Task: estimate the DFT-r2SCAN result for VRh₃Zn₂ (space group P4/mmm).
Answer: average Bader volume of V 9.1 Å³, average Bader volume of Rh 16.6 Å³ and average Bader volume of Zn 10.7 Å³

Q: What does DFT-HSE06 give for Na₅IrO₆ (space group C2/m)?
A: The computed band gap E_g is 0.76 eV.

Task: estimate the DFT-r2SCAN result for Ti2TaMo (space group F-43m).
Answer: absorption cross section per unit volume of a small sphere in water from 400 to 700 nm 14 μm²/μm³ and absorption cross section per unit volume of a small sphere in water from 700 to 1350 nm 5.6 μm²/μm³

Q: What does DFT-r2SCAN give for YSc2Au3 (space group P4/mmm)?
A: The total DOS at the Fermi energy calculated with SOC is 0.66 per eV per atom.

Q: What does DFT-r2SCAN give for MgSbF6 (space group R-3)?
A: The conduction-band density-of-states effective mass is 1.8 m₀, the effective density of states at the conduction band edge at room temperature is 5.9e+19 cm⁻³, the CB1–CB2 separation within the CBM spin channel is 4.84 eV, the effective hole mass is 6.1 m₀, the density-of-states mass m_d* for holes is 6.4 m₀ and the N_V (300 K) is 4.1e+20 cm⁻³.

Q: What does r2SCAN+rVV10 give for LaPSe₄ (space group P2₁/m)?
A: The energy above the convex hull is 37 meV per atom, the cohesive energy of the solid is 4.16 eV per atom and the ρ_calc is 4.69 g/cm^3.

Task: estimate the r2SCAN+U+rVV10 result for Tl₂CuCdCl₆ (space group I4/m).
Answer: cell volume per atom 24.9 A^3/atom

Task: estimate the DFT-r2SCAN result for Au₄InSb (space group Cm).
Answer: C46 -4.0 GPa

Task: estimate the r2SCAN+rVV10 shifted to the HSE06 gap result for Cs₄Cl₃F (space group Cmmm).
Answer: long-wavelength refractive index 1.58, high-frequency dielectric constant 2.49, n(589 nm) 1.59, Δn(λ → ∞) 0.004, birefringence at a wavelength of 589 nm 0.004 and V-number 51

Q: What does DFT-r2SCAN give for BiPtS (space group P213)?
A: The V_zz(Bi) is 77.0 ×10²¹ V/m², the EFG asymmetry (Bi) is 0.00, the magnitude of the Bi quadrupole coupling constant is 786 MHz, the highest-frequency Bi NQR line is 131 MHz, the V_zz(S) is -1.03 ×10²¹ V/m² and the EFG asymmetry (S) is 0.00.

Task: estimate the DFT-r2SCAN result for stannite Cu₂MnSnSe₄.
Answer: conduction-band density-of-states effective mass 0.082 m₀, effective density of states at the conduction band edge at room temperature 5.9e+17 cm⁻³, CB1–CB2 separation within the CBM spin channel 1.22 eV, effective hole mass 1.0 m₀, density-of-states mass m_d* for holes 1.6 m₀ and N_V (300 K) 5.3e+19 cm⁻³

Task: estimate the DFT-r2SCAN result for Li3BN2 (space group P21/c).
Answer: electron occupation of the 2p subshell per boron atom 1.6, barycentre of the filled part of the B 2p band referenced to the valence band edge E_v -3.31 eV, electron occupation of the 2p subshell per nitrogen atom 4.5 and barycentre of the filled part of the N 2p band referenced to the valence band edge E_v -2.37 eV

Task: estimate the DFT-r2SCAN result for Cs8Au5At (space group I-4).
Answer: orbital-resolved DOS at E_F for Au 5d (eV⁻¹ per Au atom) 0.008 and orbital-resolved DOS at E_F for At 6p (eV⁻¹ per At atom) 0.13

Q: What does DFT-r2SCAN give for SrAu₁₀In₂ (space group Fmmm)?
A: The electron occupation of the 5d subshell per gold atom is 9.8, the E_F-referenced center of mass of the occupied Au 5d partial DOS is -4.44 eV, the electron occupation of the 5s subshell per indium atom is 1.2, the E_F-referenced center of mass of the occupied In 5s partial DOS is -6.63 eV, the electron occupation of the 5p subshell per indium atom is 2.5 and the E_F-referenced center of mass of the occupied In 5p partial DOS is -4.13 eV.

Q: What does DFT-r2SCAN give for Zr4FeAu (space group P4/mcc)?
A: The cell volume per atom is 20.2 A^3/atom.

Task: estimate the DFT-r2SCAN result for Y₂Ni₂Pt₅Ga (space group P4/mbm).
Answer: local magnetic moment on Ni 0.25 μB

Task: estimate the DFT-r2SCAN result for TiMoGe (space group Pnma).
Answer: electron occupation of the 4p subshell per germanium atom 3.0 and E_F-referenced center of mass of the occupied Ge 4p partial DOS -3.78 eV

Task: estimate the DFT-r2SCAN result for LaMg3Co8 (space group R3m).
Answer: computed band gap E_g 0.00 eV

Q: What does DFT-r2SCAN give for Hf₂PdZn (space group P4/mmm)?
A: The reflectivity (450 nm) is 47 %, the reflectivity (550 nm) is 57 %, the reflectivity (633 nm) is 58 % and the reflectivity (650 nm) is 57 %.

Task: estimate the DFT-r2SCAN result for RhIr₂Pt₆ (space group Fmmm).
Answer: Ir–Pt nearest-neighbor distance 2.73 angstrom and Rh–Pt nearest-neighbor distance 2.73 angstrom

Task: estimate the DFT-r2SCAN result for YAu₃Zn₉ (space group C2/m).
Answer: cell volume per atom 16.3 A^3/atom

Q: What does DFT-r2SCAN give for Rb₆ZrF₁₂ (space group R3̄)?
A: The formation enthalpy is -2.92 eV per atom.

Task: estimate the DFT-r2SCAN result for ScZr2Co9 (space group R-3m).
Answer: density of states at the Fermi energy 0.99 per eV per atom

Task: estimate the r2SCAN+rVV10 result for Yb₂Te₅O₁₃ (space group P1̄).
Answer: electron occupation of the 5p subshell per tellurium atom 1.9, barycentre of the filled part of the Te 5p band referenced to the valence band edge E_v -4.33 eV, electron occupation of the 2p subshell per oxygen atom 5.0 and barycentre of the filled part of the O 2p band referenced to the valence band edge E_v -2.78 eV